DFT results

KSbO3 (R-3), (11-20) surface, 10.8 Å film by PET-MAD-S 1.6 (machine-learned potential) -> E<sub>surf</sub> 0.77 J m⁻²
CdMg<sub>2</sub>CaN<sub>2</sub>I<sub>2</sub> (Cmm2) by DFT-PBEsol -> mean separation ⟨d⟩ between calcium and its 2 closest neighbors 2.300 Å
perovskite MgKF<sub>3</sub> (Pm-3m), neutral vacancy on the K sublattice, 40-atom cell by PBE+D3 (remark: doubtful) -> net spin magnetisation per cell 0.116 Bohr magnetons, largest on-site spin moment 0.005 Bohr magnetons
Ta<sub>3</sub>Te<sub>2</sub>S<sub>4</sub>, sheet by PET-MAD-S 1.6 (machine-learned potential) -> formation energy from the elements -0.93 eV/atom
AlGa<sub>2</sub>AsSb<sub>2</sub> (Imm2) by DFT-PBEsol -> cell length a 4.234 Å, cell length b 4.239 Å, c 17.85 Å
Te<sub>5</sub>Se<sub>3</sub> (I4/mmm) by DFT-PBEsol -> mass density 6.582 g cm⁻³, average nearest-neighbour interatomic distance 2.961 Å, cell length a 8.454 Å, c 6.178 Å, mean separation ⟨d⟩ between tellurium and its 6 closest neighbors 3.030 Å, mean separation ⟨d⟩ between selenium and its 6 closest neighbors 3.010 Å
Al<sub>4</sub>Ba (I4/mmm) by WC -> DOS within ~0.4 eV of E<sub>F</sub> 0.293 states/eV per atom
ordered Hf<sub>0.5</sub>Zr<sub>0.5</sub>S<sub>2</sub> (C2/m), sheet, 2 layers by DFT (LDA) -> ionisation energy 6.51 eV
H<sub>4</sub>CoO<sub>2</sub>Cl<sub>2</sub> (C2/m), substitutional Te on the Cl site, 25% Te by WC (remark: doubtful: the moment doesn't fit the electron count, so bands are partly filled on this k-mesh) -> calculated largest E<sub>g</sub> near the Fermi energy 1.196 eV, calculated E<sub>LUMO</sub> − E<sub>HOMO</sub> 0.000 eV
ZrGeTe4 (Cmc21), (110) surface, 11.5 Å film by DFT-PBE -> ionisation energy 4.70 eV
fcc Ni (001) surface, 6.9 Å film by DFT-PBEsol -> total magnetic moment per atom 0.69 μB per atom
Al2SbAs (P-4m2) by HSEsol -> calculated largest E<sub>g</sub> near the Fermi energy 1.271 eV, calculated E<sub>LUMO</sub> − E<sub>HOMO</sub> 1.271 eV